crystal, symmetry, experiment, method, result
smithsonite (ZnCO3), R-3c, static permittivity = 9.5 (smithsonite), DFT (PBE), static permittivity 10.8
BeTa2, I4/mcm, -, DFT (PBEsol), density of states within about 0.4 eV of the Fermi level 0.693 states/eV per atom